First-principles data

Within GAM, orthorhombic Ca₂CdPBi (No. 36) (uniaxial strain ∥ [100]: -0.75%) is found to have an energy difference ΔE with respect to the unstrained lattice of 0.380 meV atom⁻¹ and a uniaxial normal stress (compression negative) of -0.443 GPa.
Within PBEsol, tetragonal Fe₃CoNi₄ (No. 123) (in the Fe₃CoPt₄ lattice) is found to have a net spin moment of 1.64 μ_B/atom.
Within HSE06, monoclinic Zr₂SnSe₆ (No. 12) (remark: doubtful: it includes the strain energy of another functional's geometry) is found to have a formation energy from the elements of -1.13 eV atom⁻¹.
Within LDA, Cs2CaCd2S4 (C2/m) is found to have an orientationally averaged effective hole mass (harmonic average) of 0.685 m_0.